Q: What does LAK on r2SCAN geometries give for an O atom (bonded to 1 In, 2 Ga and 1 Zn; 3.55 Å from the defect) at interstitial H (charge -1; as a hydroxyl; nearest metals Zn at 2.3 Å, Ga at 2.3 Å, In at 2.6 Å, Ga at 2.7 Å and Ga at 3.2 Å) in InGaZnO<sub>4</sub> (amorphous) (remark: such values missed their lab check; a learned potential made the glass; it may ionize in a larger cell; metals trap two of the electrons, and in HSE06 such forms are almost never as stable as charge +1; includes a lasting rearrangement of the glass; the sign means little, as η is near 1)?
A: The quadrupole coupling C_Q of ¹⁷O is 3.14 MHz.